Simulation summary

Calculations on Cu1 O1 Te1 Y1 (No. 129) (cell parameters taken from LaCuOTe) with DFT (r2SCAN) yield a calculated band-gap energy of 1.45 eV.
Calculations on Cr1 F6 Sb1 (No. 148) with DFT (r2SCAN) yield a density of 4.141 g/cm³, an average nearest-neighbor distance of 1.950 Å, a length of lattice vector c of 14.39 Å and an average distance from the Sb site to its 6 nearest neighbors of 2.202 Å.
With N12, we obtain for ordered Mg0.2Hg0.8S0.2Te0.8 (No. 119) ((001) plane strained biaxially by +1.5%) (remark: without LO-TO splitting) an ω_max(Γ) of 256 1/cm.
With DFT-PBEsol, we obtain for Al1 Ni1 Sb1 (No. 216) a formation energy of -0.38 eV/atom.